{"formula": "Sn3AlC3N", "sg": "Pm, no. 6", "xc": "DFT-HSE06", "atomic volume [Å³ per atom]": 14.6}
{"formula": "In2CuAgS2Te2", "sg": "C2, no. 5", "xc": "DFT-HSE06", "atomic volume [Å³ per atom]": 27.4}